Relaxed structures from a DFT study of interstitial H in amorphous In-Sb oxide (In:Sb = 5:1)

They can include metastable forms and reference structures, such as a clean host or a free molecule. Learned potentials proposed many of the starting structures, and made any amorphous part.

A periodic cell (HIn50O100Sb10, charge +1), relaxed in HSE06:
161
Lattice="12.7614 0 0 0 12.7614 0 0 0 12.7614" pbc="T T T"
O 12.49 6.238 0.117
O 2.892 11.787 0.202
O 9.512 11.143 0.352
O 9.248 1.457 0.625
In 4.798 2.48 0.72
In 7.212 0.374 0.922
O 4.061 9.476 0.887
In 1.255 0.548 1.11
O 2.696 2.303 1.145
Sb 1.442 6.257 1.067
O 12.16 11.882 1.068
In 4.838 5.978 1.238
In 8.173 9.741 1.154
O 12.341 1.809 1.357
O 10.526 4.396 1.393
O 7.83 5.307 1.386
In 11.376 7.567 1.419
In 8.634 3.35 1.465
O 5.174 0.433 1.607
O 1.534 9.798 1.607
O 6.685 2.405 1.735
In 4.469 11.3 1.848
In 10.748 0.517 1.895
O 3.049 6.913 1.946
O 1.014 4.599 1.998
O 9.301 7.83 2.058
O 0.489 7.305 2.437
O 6.018 7.292 2.43
O 6.533 10.429 2.454
In 11.96 3.49 2.591
O 11.38 9.317 2.644
O 8.229 0.038 2.672
O 4.209 4.506 2.709
In 2.438 3.345 2.946
In 0.085 10.794 2.859
O 1.423 12.459 3.021
O 10.199 2.228 3.105
In 2.582 8.683 3.073
O 8.962 10.355 3.107
In 7.819 6.338 3.166
In 5.699 1.665 3.524
O 4.057 10.137 3.565
In 5.743 8.838 3.77
Sb 9.885 8.807 3.791
O 3.525 1.684 3.939
Sb 7.528 11.486 3.888
O 11.515 12.17 3.861
O 0.573 2.694 3.956
O 10.795 7.17 4.219
O 7.62 2.401 4.29
O 5.879 12.508 4.27
O 8.142 8.023 4.408
O 6.333 5.46 4.521
O 0.95 9.277 4.469
In 0.423 0.722 4.59
O 8.805 4.861 4.628
O 12.467 5.287 4.574
In 4.233 5.434 4.622
In 0.111 7.324 4.586
O 3.274 7.373 4.664
In 9.428 1.409 4.83
O 5.325 3.068 5.139
O 2.722 4 5.118
O 6.736 10.243 5.148
Sb 7.176 3.942 5.306
O 8.566 12.284 5.329
O 10.475 9.657 5.403
In 10.556 5.54 5.679
O 5.605 7.992 5.72
O 11.33 1.131 5.822
Sb 3.532 2.261 5.806
In 0.632 3.891 5.813
In 4.861 11.392 5.776
In 11.165 11.631 6.016
O 3.496 9.851 6.235
O 0.667 12.068 6.16
O 1.615 1.898 6.336
In 7.559 8.153 6.424
O 4.063 0.496 6.499
Sb 3.827 7.906 6.549
In 1.357 10.075 6.474
O 8.947 2.382 6.711
O 11.482 3.998 6.718
O 4.094 5.987 6.755
O 12.172 7.173 6.761
O 9.381 6.821 6.88
O 1.86 7.969 6.986
O 6.959 4.101 7.162
In 10.634 8.603 7.322
O 8.626 9.674 7.407
O 12.104 10.135 7.427
In 7.819 11.797 7.384
O 4.026 2.952 7.529
O 1.273 5.046 7.526
O 9.912 12.35 7.544
In 10.83 2.242 7.557
O 5.763 11.129 7.645
O 6.819 0.979 7.74
In 1.29 0.386 7.948
Sb 0.724 6.877 8.218
Sb 7.764 2.637 8.289
In 3.429 4.788 8.361
O 7.263 7.437 8.375
O 4.407 8.344 8.369
O 2.1 10.852 8.408
In 4.814 1.18 8.528
O 12.444 2.228 8.828
O 8.982 4.035 8.905
In 8.805 6.036 8.884
In 4.154 10.36 8.968
O 2.831 0.829 9.193
O 2.317 6.587 9.273
O 8.977 1.514 9.432
In 0.448 4.067 9.361
O 12.225 5.89 9.421
O 9.852 7.888 9.358
O 0.125 8.323 9.39
In 8.207 9.183 9.418
O 12.566 12.497 9.356
O 6.251 2.753 9.512
In 0.32 10.411 9.487
In 10.346 12.033 9.475
O 8.286 11.279 9.584
In 5.726 7.24 9.714
O 2.406 3.818 9.889
O 4.723 5.45 9.883
O 4.841 12.191 10.015
O 6.26 9.37 10.218
O 11.078 10.319 10.324
O 7.364 6.003 10.63
In 11.436 7.534 10.747
In 6.669 11.705 10.748
In 12.279 1.457 10.863
In 6.228 4.218 10.961
O 3.599 9.724 11.035
In 3.106 6.577 11.123
In 3.169 0.184 11.155
O 10.651 2.85 11.21
O 10.467 0.293 11.279
Sb 9.073 1.801 11.397
O 0.251 3.556 11.439
O 7.494 0.632 11.641
O 4.117 1.991 11.6
O 10.111 6.057 11.551
O 0.839 10.427 11.587
O 1.316 1.037 11.797
In 2.282 3.155 11.868
O 8.025 3.348 11.961
O 4.931 7.149 11.976
In 11.34 4.511 12.246
In 5.548 9.12 12.222
In 11.532 10.642 12.328
O 1.908 7.837 12.419
H 9.186 11.646 12.36
In 8.303 6.431 12.458
O 11.144 8.634 12.467
O 2.532 5.212 12.577
O 7.571 8.363 12.554
Sb 2.374 9.799 12.582
O 6.549 11.04 12.712
O 5.251 4.374 12.756

A periodic cell (HIn50O100Sb10, charge +1), relaxed in r2SCAN:
161
Lattice="12.7614 0 0 0 12.7614 0 0 0 12.7614" pbc="T T T"
O 12.537 6.289 0.045
O 2.893 11.747 0.198
O 9.204 11.277 0.399
In 5.078 2.382 0.552
O 9.27 1.485 0.656
O 4.059 9.406 0.834
In 7.566 12.688 0.844
In 1.26 0.517 1.135
O 2.843 2.201 1.144
Sb 1.496 6.263 1.07
O 12.094 11.869 1.063
In 8.428 9.588 1.217
In 4.856 5.844 1.3
O 12.353 1.817 1.407
O 10.567 4.508 1.404
O 7.829 5.342 1.394
In 11.385 7.505 1.444
O 1.484 9.712 1.543
O 5.495 0.444 1.561
In 8.649 3.37 1.556
In 4.601 11.337 1.596
O 6.649 2.716 1.909
In 10.737 0.534 1.964
O 1.031 4.576 1.97
O 3.094 6.935 1.967
O 9.295 7.761 2.124
O 6.692 10.535 2.344
O 0.487 7.252 2.448
O 6.05 7.275 2.393
In 11.977 3.557 2.644
O 11.351 9.274 2.629
O 8.384 0.142 2.779
O 4.188 4.498 2.757
In 0.052 10.746 2.824
In 2.464 3.276 2.901
In 2.614 8.755 3.036
O 1.427 12.382 3.019
O 10.173 2.359 3.111
In 7.822 6.32 3.215
O 9.043 10.328 3.224
O 4.126 10.23 3.434
In 5.729 1.673 3.47
In 5.776 8.918 3.578
O 11.495 12.161 3.846
O 3.543 1.614 3.938
O 0.619 2.653 3.939
Sb 9.942 8.746 3.884
Sb 7.63 11.524 3.903
O 10.878 7.113 4.253
O 5.986 12.544 4.322
O 7.589 2.331 4.449
O 0.922 9.301 4.43
O 6.311 5.487 4.54
O 8.203 7.974 4.506
In 0.431 0.688 4.56
O 8.803 4.827 4.644
O 12.463 5.175 4.567
In 4.196 5.436 4.63
In 0.239 7.241 4.611
O 3.006 7.316 4.644
In 9.435 1.487 4.85
O 5.283 3.103 5.133
O 2.703 3.979 5.127
O 6.764 10.217 5.071
Sb 7.138 3.955 5.332
O 8.676 12.26 5.4
O 5.473 8.049 5.52
O 10.558 9.621 5.468
In 10.597 5.46 5.72
In 4.835 11.42 5.697
O 11.332 1.175 5.75
Sb 3.535 2.243 5.793
In 0.632 3.803 5.852
In 11.093 11.649 6.01
O 3.394 9.928 6.094
O 0.574 12.086 6.177
O 1.615 1.854 6.335
Sb 3.725 7.978 6.414
In 7.37 8.48 6.366
In 1.262 10.108 6.455
O 4.061 0.494 6.552
O 4.117 6.07 6.714
O 8.99 2.524 6.823
O 11.517 3.929 6.844
O 12.229 7.112 6.757
O 9.528 6.715 6.983
O 1.809 8.04 6.983
O 6.897 4.113 7.194
In 10.66 8.546 7.365
O 8.671 9.771 7.425
In 7.815 11.864 7.397
O 3.967 2.981 7.538
O 12.057 10.156 7.5
O 5.799 11.02 7.532
In 10.872 2.071 7.602
O 1.331 5.015 7.565
O 9.985 12.56 7.595
O 6.793 0.974 7.734
In 1.258 0.374 7.976
O 7.305 7.502 8.207
O 4.405 8.465 8.177
Sb 7.699 2.637 8.319
In 3.457 4.845 8.288
Sb 0.746 6.878 8.252
O 2.062 10.917 8.397
In 4.735 1.267 8.592
O 12.557 2.175 8.836
In 8.803 6.095 8.878
In 4.121 10.413 8.894
O 2.432 6.763 9.193
O 2.725 0.967 9.262
O 8.418 4.162 9.328
In 0.51 4.034 9.392
In 5.675 7.333 9.386
O 9.835 7.918 9.41
O 0.064 8.324 9.4
In 8.23 9.242 9.45
O 12.533 12.474 9.419
O 8.992 1.582 9.456
O 6.147 2.678 9.537
O 12.301 5.869 9.495
In 0.282 10.406 9.541
In 10.32 12.051 9.516
O 8.234 11.362 9.559
O 4.815 5.528 9.787
O 4.79 12.223 9.883
O 2.501 4.163 10.085
O 6.233 9.317 10.133
O 10.966 10.29 10.353
O 7.242 6.272 10.728
In 6.626 11.883 10.697
In 6.474 4.27 10.848
In 11.433 7.574 10.825
In 12.302 1.434 10.903
In 3.09 6.22 11.042
O 3.605 9.757 10.973
In 3.133 0.103 11.143
O 10.687 2.885 11.158
O 10.487 0.31 11.324
Sb 9.094 1.843 11.444
O 4.141 1.896 11.54
O 0.323 3.511 11.47
O 10.116 6.027 11.497
O 0.761 10.344 11.614
O 7.434 0.766 11.663
H 5.705 6.609 11.735
O 1.329 1.001 11.839
In 2.355 3.08 11.954
O 8.092 3.418 12.043
O 4.917 7.074 12.086
In 5.565 9.153 12.145
In 11.392 4.513 12.253
O 2.01 7.715 12.334
In 11.177 10.754 12.37
In 8.377 6.482 12.508
Sb 2.352 9.717 12.525
O 5.295 4.375 12.594
O 7.547 8.407 12.574
O 10.901 8.658 12.551
O 6.193 11.153 12.578
O 2.66 5.121 12.73

A periodic cell (HIn50O100Sb10, charge +1), relaxed in HSE06:
161
Lattice="12.7614 0 0 0 12.7614 0 0 0 12.7614" pbc="T T T"
O 12.521 6.267 0.117
O 2.912 11.765 0.164
O 9.14 11.216 0.362
In 5.021 2.366 0.617
O 9.258 1.459 0.672
O 4.047 9.411 0.783
In 7.549 12.648 0.842
In 1.278 0.53 1.119
Sb 1.476 6.258 1.094
O 12.042 11.868 1.058
O 2.824 2.231 1.162
In 8.37 9.557 1.221
In 4.825 5.863 1.328
O 12.382 1.798 1.424
O 10.541 4.371 1.411
O 7.867 5.338 1.397
In 11.424 7.608 1.404
In 8.608 3.345 1.523
O 1.492 9.756 1.519
O 5.478 0.419 1.557
In 4.595 11.31 1.576
O 6.62 2.704 1.936
In 10.757 0.548 1.979
O 1.031 4.586 2.012
O 3.072 6.947 1.954
O 9.337 7.788 2.105
O 6.664 10.495 2.349
O 0.502 7.298 2.447
O 6.034 7.254 2.428
In 11.984 3.508 2.635
O 11.367 9.305 2.654
O 8.317 0.103 2.766
O 4.16 4.537 2.792
In 0.058 10.778 2.801
In 2.468 3.294 2.932
In 2.577 8.752 3.015
O 1.407 12.417 2.998
O 10.219 2.27 3.169
In 7.815 6.308 3.207
O 9.011 10.314 3.212
O 4.098 10.186 3.374
In 5.751 1.642 3.503
In 5.731 8.903 3.596
Sb 9.938 8.758 3.862
Sb 7.593 11.493 3.895
O 11.52 12.156 3.875
O 3.554 1.653 3.962
O 0.62 2.672 3.97
O 10.878 7.142 4.251
O 5.945 12.503 4.31
O 0.932 9.307 4.43
O 7.619 2.327 4.456
O 8.214 7.959 4.467
In 0.431 0.7 4.567
O 8.797 4.831 4.643
O 12.508 5.244 4.59
O 6.314 5.461 4.551
In 0.214 7.287 4.605
O 3.062 7.345 4.642
In 4.206 5.466 4.655
In 9.441 1.426 4.888
O 6.742 10.194 5.068
O 5.319 3.066 5.164
O 2.733 3.997 5.157
Sb 7.15 3.94 5.325
O 8.606 12.254 5.381
O 5.49 8.027 5.536
O 10.519 9.631 5.454
In 10.599 5.491 5.673
O 11.351 1.125 5.807
Sb 3.549 2.268 5.814
In 0.664 3.86 5.849
In 4.853 11.438 5.751
In 11.144 11.629 6.028
O 3.422 9.934 6.072
O 0.642 12.092 6.163
In 7.404 8.412 6.331
O 1.638 1.887 6.357
Sb 3.74 7.992 6.414
In 1.295 10.112 6.444
O 4.086 0.527 6.559
O 4.102 6.087 6.741
O 9.031 2.42 6.838
O 11.524 3.963 6.759
O 12.237 7.16 6.768
O 9.529 6.748 6.93
O 1.831 8.056 6.981
O 6.989 4.091 7.186
In 10.655 8.563 7.338
O 8.633 9.723 7.407
In 7.819 11.847 7.396
O 12.081 10.157 7.456
In 10.932 2.159 7.572
O 3.989 3.006 7.554
O 1.313 5.048 7.588
O 5.793 11.062 7.572
O 9.934 12.437 7.566
O 6.822 0.985 7.785
In 1.313 0.364 7.957
Sb 0.742 6.92 8.249
O 7.281 7.433 8.169
O 4.41 8.483 8.17
Sb 7.772 2.632 8.336
In 3.424 4.855 8.306
O 2.075 10.923 8.388
In 4.779 1.277 8.578
In 8.786 6.063 8.79
O 12.519 2.262 8.874
In 4.114 10.416 8.924
O 2.77 0.96 9.243
O 8.706 4.105 9.192
O 2.403 6.783 9.208
In 5.659 7.295 9.346
In 0.495 4.095 9.434
O 9.802 7.894 9.384
O 0.051 8.361 9.382
In 8.203 9.212 9.407
O 12.539 12.523 9.356
O 8.986 1.527 9.502
O 6.21 2.74 9.527
O 12.298 5.921 9.491
In 0.275 10.444 9.524
In 10.298 12.084 9.497
O 8.222 11.316 9.565
O 4.762 5.544 9.82
O 4.806 12.234 9.909
O 2.474 4.184 10.098
O 6.247 9.222 10.129
O 10.986 10.342 10.322
O 7.24 6.159 10.696
In 6.641 11.877 10.7
In 11.4 7.598 10.78
In 12.299 1.451 10.887
In 6.379 4.234 10.923
O 3.616 9.72 10.954
In 3.148 0.154 11.142
In 3.046 6.273 11.06
O 10.681 2.852 11.235
O 10.504 0.291 11.326
Sb 9.095 1.814 11.467
O 0.301 3.541 11.49
O 4.129 1.947 11.57
O 10.143 6.069 11.575
O 0.816 10.399 11.568
O 7.449 0.734 11.681
H 5.654 6.576 11.732
O 1.327 1.034 11.829
In 2.332 3.113 11.967
O 8.07 3.384 12.02
O 4.895 7.053 12.109
In 5.555 9.127 12.121
In 11.366 4.516 12.282
O 1.976 7.735 12.345
In 11.109 10.805 12.34
In 8.345 6.443 12.473
O 10.981 8.708 12.498
Sb 2.353 9.73 12.499
O 7.507 8.344 12.604
O 6.197 11.117 12.56
O 5.274 4.362 12.674
O 2.618 5.143 12.724

A periodic cell (HIn50O100Sb10, charge +1), relaxed in r2SCAN:
161
Lattice="12.7614 0 0 0 12.7614 0 0 0 12.7614" pbc="T T T"
O 2.851 11.792 0.245
O 9.125 11.198 0.34
In 4.987 2.358 0.622
O 9.244 1.463 0.661
In 7.521 12.659 0.847
O 3.955 9.419 0.898
Sb 1.425 6.298 1.038
In 1.27 0.551 1.142
O 2.801 2.244 1.146
O 12.061 11.896 1.11
In 4.805 5.963 1.201
In 8.285 9.552 1.191
O 12.35 1.847 1.375
O 10.509 4.462 1.386
O 7.812 5.322 1.371
In 11.34 7.599 1.402
O 5.459 0.43 1.568
In 8.61 3.34 1.551
O 1.429 9.75 1.591
In 4.585 11.321 1.652
O 6.633 2.688 1.881
O 0.991 4.607 1.944
O 3.021 6.961 1.94
In 10.742 0.573 1.982
O 9.283 7.793 2.091
O 0.396 7.264 2.402
O 6.024 7.322 2.387
O 6.648 10.492 2.372
In 11.963 3.57 2.623
O 11.35 9.315 2.65
O 4.182 4.579 2.709
O 8.346 0.132 2.753
In 2.466 3.351 2.898
In 0.047 10.796 2.871
In 2.66 8.785 3.026
O 1.411 12.438 3.043
O 10.196 2.339 3.134
In 7.808 6.324 3.169
O 9.018 10.353 3.179
In 5.759 1.685 3.485
O 4.148 10.243 3.511
In 5.802 8.889 3.722
O 3.553 1.674 3.912
O 0.61 2.71 3.933
Sb 9.909 8.802 3.871
Sb 7.596 11.523 3.899
O 11.495 12.211 3.895
O 10.822 7.162 4.269
O 5.96 12.559 4.304
O 7.646 2.388 4.378
O 8.161 7.996 4.449
O 0.955 9.306 4.436
In 0.445 0.748 4.603
O 12.475 5.268 4.562
In 4.231 5.47 4.594
O 6.347 5.504 4.553
In 0.173 7.317 4.575
O 3.227 7.413 4.628
O 8.826 4.882 4.665
In 9.462 1.435 4.862
O 5.323 3.109 5.134
O 2.732 4.011 5.112
O 6.769 10.252 5.117
Sb 7.175 3.962 5.338
O 8.643 12.276 5.362
O 10.56 9.653 5.46
In 10.576 5.557 5.74
O 5.601 8.02 5.67
In 4.854 11.407 5.7
O 11.374 1.2 5.847
Sb 3.554 2.262 5.78
In 0.66 3.882 5.814
In 11.164 11.66 6.034
O 3.47 9.889 6.195
O 0.637 12.082 6.177
O 1.62 1.897 6.322
O 4.061 0.496 6.51
Sb 3.818 7.943 6.5
In 7.54 8.107 6.453
In 1.336 10.098 6.466
O 8.996 2.405 6.749
O 4.114 6.018 6.702
O 11.547 4.056 6.81
O 12.178 7.157 6.776
O 1.834 7.991 6.935
O 9.423 6.81 7.012
O 6.956 4.108 7.207
In 7.794 11.786 7.345
In 10.65 8.615 7.381
O 8.615 9.665 7.394
O 4.004 2.956 7.538
O 12.121 10.15 7.507
O 9.903 12.382 7.528
In 10.871 2.29 7.603
O 1.325 5.031 7.554
O 5.764 11.098 7.58
O 6.829 0.978 7.723
In 1.262 0.41 7.968
Sb 0.748 6.898 8.224
Sb 7.785 2.625 8.302
In 3.456 4.814 8.286
O 4.443 8.366 8.306
O 7.292 7.42 8.423
O 2.108 10.904 8.403
In 4.797 1.202 8.542
O 12.539 2.191 8.836
In 4.17 10.367 8.925
O 9.017 4.006 8.961
In 8.905 6.047 9.054
O 2.761 0.947 9.237
O 2.407 6.739 9.191
In 0.513 4.044 9.387
O 0.1 8.335 9.434
In 8.098 9.199 9.397
O 12.509 12.47 9.399
O 9.012 1.455 9.472
O 6.269 2.702 9.536
O 12.284 5.874 9.454
O 9.917 8.083 9.493
In 0.369 10.427 9.532
In 10.251 12.191 9.474
O 8.249 11.299 9.559
In 5.687 7.245 9.707
O 4.79 5.405 9.787
O 4.812 12.223 9.917
O 2.475 4.126 10.061
H 10.535 9.516 10.101
O 6.151 9.418 10.185
O 10.972 10.377 10.304
O 7.356 6.01 10.636
In 6.625 11.741 10.726
In 12.304 1.412 10.91
In 6.253 4.208 10.942
In 11.597 7.403 10.894
In 3.084 6.302 11.047
O 3.496 9.857 11.021
In 3.161 0.112 11.143
O 10.663 2.791 11.191
O 10.517 0.216 11.375
O 10.072 5.965 11.376
Sb 9.052 1.783 11.457
O 4.144 1.93 11.545
O 0.281 3.519 11.457
O 0.666 10.426 11.642
O 7.427 0.672 11.655
O 1.345 1.02 11.824
In 2.336 3.107 11.934
O 4.859 7.124 11.887
O 8.046 3.378 11.977
In 11.325 4.449 12.245
In 5.457 9.094 12.202
O 1.855 7.783 12.338
In 8.316 6.407 12.447
O 10.951 8.688 12.45
In 11.129 10.802 12.417
O 7.512 8.337 12.498
Sb 2.264 9.781 12.564
O 6.157 11.081 12.638
O 5.175 4.348 12.679
O 2.565 5.168 12.679
O 12.438 6.278 12.76

A periodic cell (HIn50O100Sb10, charge +1), relaxed in HSE06:
161
Lattice="12.7614 0 0 0 12.7614 0 0 0 12.7614" pbc="T T T"
O 12.358 6.305 0.061
O 2.913 11.845 0.137
O 9.131 11.18 0.335
O 9.216 1.47 0.657
In 4.933 2.365 0.663
O 3.963 9.489 0.82
In 7.524 12.619 0.809
Sb 1.381 6.322 1.029
In 1.28 0.676 1.115
O 2.771 2.368 1.096
O 12.31 1.861 1.242
In 4.766 5.984 1.187
In 8.328 9.548 1.218
O 11.978 11.888 1.169
In 8.484 3.377 1.367
O 10.45 4.312 1.374
O 7.837 5.38 1.351
In 11.39 7.732 1.418
O 5.462 0.425 1.522
O 1.509 9.935 1.691
In 4.643 11.303 1.666
In 10.72 0.593 1.938
O 6.58 2.73 1.895
O 0.996 4.613 1.874
O 3.003 7.015 1.863
O 9.333 7.832 2.122
O 0.43 7.321 2.415
O 6.011 7.301 2.41
O 6.656 10.433 2.36
In 11.962 3.49 2.559
O 8.295 0.089 2.711
O 4.132 4.66 2.716
O 11.388 9.346 2.757
In 2.469 3.396 2.906
In 0.052 10.879 2.919
O 1.34 12.592 3.008
In 2.637 8.773 3.055
In 7.809 6.323 3.173
O 9.008 10.345 3.213
O 10.399 2.155 3.273
In 5.822 1.653 3.487
O 4.158 10.193 3.484
In 5.791 8.845 3.767
O 3.58 1.729 3.856
O 0.611 2.755 3.91
Sb 9.904 8.814 3.914
Sb 7.56 11.504 3.875
O 11.545 12.169 4.05
O 5.897 12.502 4.209
O 10.824 7.186 4.3
O 7.735 2.365 4.35
O 8.168 7.975 4.465
O 0.997 9.317 4.496
O 12.562 5.371 4.593
In 4.266 5.471 4.622
O 6.372 5.465 4.559
In 0.158 7.39 4.606
O 3.299 7.417 4.636
In 0.399 0.799 4.657
O 8.837 4.895 4.662
In 9.529 1.341 4.939
O 5.385 3.059 5.096
O 2.771 4.013 5.097
O 6.723 10.254 5.097
Sb 7.219 3.917 5.303
O 8.534 12.283 5.347
O 10.525 9.64 5.515
Sb 3.578 2.264 5.729
In 10.592 5.585 5.708
O 5.638 7.971 5.73
In 4.849 11.372 5.678
In 0.705 3.953 5.793
O 11.412 1.161 6.032
In 11.277 11.612 6.125
O 3.516 9.83 6.205
O 0.725 12.091 6.227
O 1.633 1.943 6.281
O 4.085 0.483 6.385
Sb 3.84 7.893 6.529
In 7.576 7.922 6.486
In 1.401 10.093 6.534
O 11.559 4.08 6.705
O 4.077 5.975 6.733
O 8.999 2.303 6.767
O 12.183 7.221 6.825
O 9.436 6.76 7.046
O 1.881 7.963 7.006
O 7.008 4.038 7.166
In 7.776 11.679 7.313
In 10.626 8.617 7.403
O 8.529 9.56 7.388
O 4.063 2.903 7.475
O 12.165 10.11 7.535
O 9.854 12.142 7.512
O 1.302 5.069 7.553
O 5.706 11.141 7.596
O 6.85 0.91 7.731
In 10.836 2.459 7.658
In 1.157 0.564 7.95
Sb 0.742 6.902 8.247
Sb 7.786 2.568 8.288
In 4.809 1.067 8.399
In 3.451 4.73 8.355
O 4.413 8.279 8.361
O 7.316 7.333 8.483
O 2.146 10.739 8.462
O 9.113 3.943 8.847
O 12.501 2.255 8.859
In 4.172 10.299 8.949
O 2.814 0.783 9.089
In 8.932 5.976 9.099
O 2.3 6.516 9.342
In 0.516 4.106 9.41
O 12.222 5.897 9.423
In 8.064 9.153 9.395
In 10.241 12.204 9.447
O 12.505 12.505 9.369
O 9.037 1.431 9.468
O 6.323 2.639 9.533
O 9.927 8.11 9.498
O 0.201 8.325 9.539
In 0.388 10.454 9.556
O 8.239 11.241 9.564
O 4.877 5.278 9.702
In 5.683 7.119 9.714
O 2.443 3.665 9.835
O 4.773 12.141 9.979
H 10.54 9.562 10.094
O 6.12 9.369 10.192
O 10.993 10.409 10.294
O 7.36 5.91 10.657
In 6.624 11.733 10.697
In 12.312 1.472 10.922
In 6.15 4.136 10.935
In 11.571 7.424 10.897
O 3.285 9.469 10.991
In 3.158 0.283 11.081
In 2.902 7.188 11.128
O 10.651 2.799 11.211
O 10.53 0.23 11.355
Sb 9.068 1.75 11.442
O 10.058 5.967 11.351
O 4.168 2.035 11.549
O 0.281 3.615 11.473
O 7.475 0.624 11.629
O 0.652 10.583 11.677
O 1.35 1.085 11.804
In 2.397 3.338 11.884
O 8.016 3.324 11.94
O 4.864 7.155 11.854
In 5.535 9.083 12.227
In 11.311 4.465 12.262
O 2.464 5.466 12.417
In 8.305 6.417 12.413
O 10.97 8.739 12.444
In 11.125 10.852 12.395
O 1.585 8.012 12.524
O 7.546 8.336 12.527
Sb 2.225 9.945 12.627
O 6.193 11.066 12.614
O 5.146 4.356 12.719

A periodic cell (HIn50O100Sb10, charge -1), relaxed in r2SCAN:
161
Lattice="12.7614 0 0 0 12.7614 0 0 0 12.7614" pbc="T T T"
H 6.172 6.28 0.033
O 12.517 6.302 0.135
O 9.248 11.291 0.436
O 2.822 11.804 0.375
In 5.014 2.118 0.45
O 9.205 1.553 0.67
O 4.053 9.424 0.701
In 7.566 12.638 0.834
In 1.31 0.528 1.14
O 2.835 2.204 1.113
Sb 1.527 6.274 1.06
O 12.106 11.863 1.107
In 8.615 9.5 1.172
O 12.375 1.81 1.309
In 5.038 5.698 1.336
O 10.614 4.478 1.488
In 11.418 7.504 1.508
O 5.496 0.347 1.6
O 7.912 5.202 1.587
O 1.502 9.765 1.616
In 4.603 11.268 1.601
O 6.585 2.633 1.723
O 3.211 6.884 1.845
In 10.748 0.521 1.875
In 8.657 3.265 1.873
O 1.133 4.597 2.008
O 9.351 7.738 2.212
O 6.74 10.461 2.337
O 0.613 7.302 2.481
In 12.077 3.513 2.57
O 6.094 7.191 2.565
O 11.397 9.288 2.671
O 8.39 0.129 2.777
O 4.297 4.497 2.847
In 2.566 3.29 2.908
In 0.066 10.791 2.897
In 2.636 8.679 2.993
O 10.304 2.267 3.093
O 1.386 12.457 3.083
O 9.093 10.326 3.223
In 5.806 1.687 3.413
In 7.887 6.277 3.35
O 4.146 10.147 3.408
In 5.82 8.882 3.627
O 3.622 1.641 3.911
O 0.67 2.695 3.928
Sb 9.982 8.76 3.93
Sb 7.639 11.476 3.876
O 11.455 12.209 3.894
O 7.786 2.562 4.034
O 10.977 7.154 4.28
O 6.03 12.544 4.305
O 0.956 9.35 4.47
In 0.37 0.751 4.604
O 3.037 7.324 4.645
O 8.244 7.995 4.559
In 9.444 1.378 4.75
O 6.402 5.342 4.66
O 12.627 5.289 4.662
In 4.307 5.489 4.687
In 0.353 7.301 4.685
O 8.925 4.866 4.759
O 6.77 10.193 5.069
O 2.853 3.959 5.155
O 5.543 2.793 5.26
Sb 7.33 3.838 5.434
O 8.652 12.237 5.394
O 10.586 9.663 5.498
O 5.483 8.01 5.582
In 4.866 11.426 5.684
O 11.283 1.253 5.818
Sb 3.633 2.196 5.796
In 10.678 5.585 5.779
In 0.704 3.821 5.852
O 3.414 9.934 6.125
In 11.073 11.695 6.068
O 0.516 12.121 6.201
O 1.647 1.875 6.314
In 7.393 8.471 6.423
O 4.047 0.439 6.55
O 8.708 2.475 6.542
Sb 3.72 7.988 6.466
In 1.256 10.142 6.481
O 11.527 3.971 6.779
O 4.071 6.077 6.753
O 12.149 7.155 6.835
O 9.439 6.84 6.939
O 1.758 8.009 6.95
O 6.865 4.187 7.267
In 10.616 8.614 7.425
In 7.803 11.912 7.434
O 4.011 2.962 7.539
O 8.683 9.803 7.451
O 5.842 10.983 7.487
In 10.674 2.285 7.606
O 1.268 5.025 7.57
O 12.041 10.187 7.553
O 9.934 12.628 7.606
O 6.749 1.014 7.8
In 1.14 0.448 7.979
O 4.359 8.464 8.25
Sb 7.672 2.682 8.333
In 3.384 4.807 8.293
Sb 0.674 6.879 8.292
O 7.242 7.586 8.296
O 2.014 10.888 8.361
In 4.693 1.32 8.708
O 9.085 4.013 8.742
O 12.401 2.178 8.835
In 8.739 6.055 8.801
In 4.122 10.463 8.83
O 2.669 0.881 9.22
O 2.357 6.708 9.188
In 0.425 4.014 9.402
O 9.797 7.891 9.427
O 8.933 1.577 9.457
O 12.235 5.864 9.527
In 5.645 7.299 9.518
O 0.041 8.321 9.485
In 8.235 9.282 9.487
In 10.315 12.112 9.535
O 12.512 12.475 9.474
O 6.18 2.771 9.578
In 0.28 10.412 9.578
O 8.271 11.422 9.558
O 4.716 5.438 9.777
O 4.834 12.247 9.789
O 2.423 3.923 9.944
O 6.284 9.589 10.191
O 10.909 10.3 10.351
O 7.354 6.028 10.485
In 6.602 11.807 10.687
In 11.323 7.602 10.883
O 3.202 10.398 10.896
In 12.253 1.471 10.971
In 6.14 4.313 10.957
In 3.065 6.431 11.056
In 3.018 12.634 11.06
O 10.611 2.927 11.214
O 4.694 7.613 11.314
O 10.436 0.363 11.357
O 4.094 1.671 11.428
Sb 8.996 1.916 11.457
O 0.281 3.498 11.493
O 7.39 0.748 11.674
O 10.081 6.067 11.683
O 0.604 10.384 11.709
O 1.318 0.964 11.806
In 2.401 3.045 11.863
O 7.963 3.518 11.872
In 5.741 9.09 12.219
In 11.366 4.527 12.306
O 1.907 7.85 12.35
In 11.226 10.772 12.362
O 2.444 5.169 12.521
In 8.17 6.217 12.482
O 7.682 8.33 12.532
O 4.877 4.129 12.579
O 10.861 8.705 12.643
Sb 2.275 9.823 12.565
O 6.204 11.143 12.616
